Simulation summary

Formula; Space group; Theory; Average volume per atom [Å3/atom]
γ-AlTi; P4/mmm; B3LYP; 16.5